MACE-MPA-0 (machine-learned potential) run on tetragonal diplatinum silicide, Ga_Si center, 1 out of 8 (remark: doubtful) finished: ΔE_sub = 0.52 eV
DFT-r2SCAN run on titanium dioxide-II, P_O center, 1 out of 16 (remark: doubtful: it includes the strain energy of another functional's geometry) finished: ΔE_sub = 6.78 eV
DFT-PBE run on Ga3AlPAs3 [P1], Si substituting for Al, 1 in 4 (remark: doubtful) finished: ΔE_sub = 1.54 eV
SCAN run on CoSi2 [I4/mmm], Sn substituting for Si, under -1.2% of biaxial strain in the (001) plane, 1 in 16 (remark: doubtful: it includes the strain energy of another functional's geometry) finished: ΔE_sub = 1.83 eV
DFT-PBEsol run on orthorhombic AuLa [#63], Ag_Au center, -0.5% biaxial strain in the (001) plane, 1/12 doping finished: ΔE_sub = 1.11 eV
rVV10 run on rhombohedral GeSb2Se2Te2 [#160], Pb_Sb center (next to 6 Se), 1 out of 8 finished: ΔE_sub = -0.51 eV
DFT (LDA) run on trigonal MoTaS2Se2 [#156], As_S center (next to 3 Ta), 1 out of 8 finished: ΔE_sub = 2.61 eV
DFT-PBEsol run on tetragonal ordered Hf0.5Zr0.5SiO4 [#119], Al_Si center (site 2 of 2), 1 out of 6 finished: ΔE_sub = 2.86 eV